BaOsRhP2 (I-4m2) by r2SCAN+SOC => DOS within ~0.4 eV of EF 0.356 states/eV per atom
MoWVSnS8 (Cm) by PBEsol+DMFT => theoretical VBM–CBM gap 0.00 eV
Rb2LiRhBr6 (P-3m1), (11-20) surface, 14.5 Å film by HSE06 => IP 6.81 eV
SrCd2Ge2 (I4/mmm), (100) surface plane, 6.7 Å film by HISS => DOS within ~0.2 eV of EF 0.350 states/eV per atom
KRuPb2O6 (P21/c) by MACE-MPA-0 (machine-learned potential) (remark: doubtful) => bulk modulus K 51 GPa
BiSb3Se4Te2 (Cm), sheet, 1 layer by r2SCAN+D3(BJ) => mean nearest-neighbour distance 2.813 angstrom, distance between the outermost atomic planes 7.256 angstrom, a 4.114 angstrom, cell length b 7.171 angstrom
Sr2CrNbO6 (C2/m), N dopant on an O site (N_O) (5-fold site), 1 in 18 by HSE06 (remark: not the ground state; doubtful: it includes the strain energy of another functional's geometry) => substitutional energy 4.99 eV
Ba8Pd4TeS3 (C2/m) by r2SCAN => mean atomic volume 35.0 Å^3/atom
Sn3S4Se2 (P3m1) by HLE16 => theoretical widest gap in the density of states around EF 1.315 eV, theoretical energy gap between occupied and unoccupied states 1.315 eV
SrAgCu2 (R3m) by PBEsol (remark: without LO-TO splitting) => highest phonon wavenumber at q = 0 (without LO–TO splitting) 208 cm-1
YFeSi (P4/nmm), (100) surface plane, 10.0 Å film by PBEsol => surface energy γ 1.92 J/m²
CoRuP2 (P21/m), (001) surface plane, 11.5 Å film by PBEsol => workfunction 5.19 eV
V5MnRu6 (Cmmm) by HSE06 (remark: not the ground state) => theoretical VBM–CBM gap 0.00 eV
Zr4NO (I41md) by WC => DOS within ~0.4 eV of EF 0.490 states/eV per atom
NbNi3Se4 (P-43m), Pt dopant on a Ni site (Pt_Ni), 1 in 12 by PBEsol+DMFT => maximum PM-phase persistent d-shell moment 0.386 μ_B, maximum instantaneous local moment of a d shell 1.669 μ_B
Co2Ni3 (I4/mmm), (001) surface plane, 17.5 Å film by PBEsol => surface energy γ 2.62 J/m²